DFT results

Within HSE06+SOC, holes in cinnabar-type HgSe (P3221) is found to have a highest power factor over relaxation time (300 K) of 12 ×10¹⁰ W/(m K² s), a highest power factor over relaxation time (600 K) of 27 ×10¹⁰ W/(m K² s) and a highest power factor over relaxation time (900 K) of 44 ×10¹⁰ W/(m K² s).